Simulation summary

[PET-MAD-S 1.6 (machine-learned potential)] CsK3NaH5 [Cm]: maximum phonon frequency at Γ (simulation cell) = 793.3 cm-1
[HSE06] RbKAgAs [P21/m]: maximum phonon frequency at Γ (simulation cell) = 216.9 cm-1
[PBEsol] SrLa2F8 [C2/m]: maximum phonon frequency at Γ (simulation cell) = 419.7 cm-1
[SevenNet-l3i5 (machine-learned potential)] HfTiZn2 [P4/mmm] (remark: doubtful: it relaxed to a cell whose proportions differ from the given one's by over 8%): maximum phonon frequency at Γ (simulation cell) = 234.4 cm-1, E_mix (ref. TiZn and HfZn, both P4/mmm) = 30.94 meV/atom